Calculated properties

Within HISS, the (100) surface of BeZnS2 (space group Pna21) (15.5 Å film) (remark: doubtful: it includes the strain energy of another functional's geometry) is found to have a surface energy of 0.54 J/m2.

V₄Se₃S (space group Pm) was studied in r²SCAN, where its density equals 6.381 g/cm³, its mean distance to the nearest neighbour equals 2.409 Å, its lattice constant a equals 5.907 Å, its lattice constant b equals 3.335 Å, its lattice constant c equals 6.245 Å and its β of the conventional cell equals 90.65 °.

Within TM, a Ca₂GeS₄(001) slab (space group Fddd) (11.3 Å film) is found to have an electron affinity of 3.80 eV.

Within HSE06, ScY₄Se₄ (space group I4/m) is found to have a calculated band gap of 0.00 eV.

Within r2SCAN+rVV10, NiFe₂Te₂ (space group Ibam) is found to have a magnetic moment of 1.42 μB/atom.

a MoZrSi(010) slab (space group Pnma) (5.2 Å film) was studied in mBEEF, where its calculated band gap equals 0.00 eV.

Within HISS, S_Se in a sheet of CrSeBr (1 in 12) is found to have a calculated widest gap near the Fermi level of 1.817 eV, a calculated gap between filled and empty levels of 1.817 eV, a net spin moment of the cell of 36 μB and a largest spin moment on one atom of 3.108 μB.

Within EV93, a 2D sheet of SnVSe₄ (space group C2/m) (1 layer) is found to have a density of states within about 0.2 eV of the Fermi level of 0.372 states/eV per atom, a spin polarisation near the Fermi level of 73.90 % and a largest spin moment on one atom of 1.281 μB.

Within r2SCAN+D3(BJ)-ATM, Mg_Li (site 3 of 3) in NbLi₂O₃ (space group C2/m) (1 in 12) is found to have a net spin moment of the cell of 1 μB and a largest spin moment on one atom of 0.266 μB.

Cd₄BeSSe₄ (space group R3m) was studied in r2SCAN-L (remark: doubtful: it includes the strain energy of another functional's geometry), where its formation energy equals -0.68 eV/atom.

Within PBEsol, an Y₃Se₂(101̄1) slab (space group R3̄c) (8.5 Å film) is found to have a surface energy of 0.96 J/m2.

Hᵢ⁰ in PbNaCsF₆ (space group P312) (27-atom cell, from the pure elements) was studied in SevenNet-0+D3(BJ) (machine-learned potential), where its formation energy equals -0.72 eV.

Within r2SCAN-L, Sn₃AsTe₂ (space group I4/mmm) (remark: doubtful: it includes the strain energy of another functional's geometry) is found to have a formation energy of -0.13 eV/atom.

Ta_Ga in GaS (space group R3̄m) (1 in 14) was studied in r2SCAN+D3(BJ), where its substitution energy equals 2.25 eV.

Within PBEsol, a RhCrTi₂(110) slab (space group P4/mmm) (10.6 Å film) is found to have a density of states within about 0.2 eV of the Fermi level of 1.013 states/eV per atom, a spin polarisation near the Fermi level of -23.52 % and a largest spin moment on one atom of 1.989 μB.

an AlFe₅V₄(101) slab (space group P4/mmm) (11.1 Å film) was studied in r2SCAN+rVV10 (remark: doubtful), where its largest spin moment on one atom equals 2.960 μB.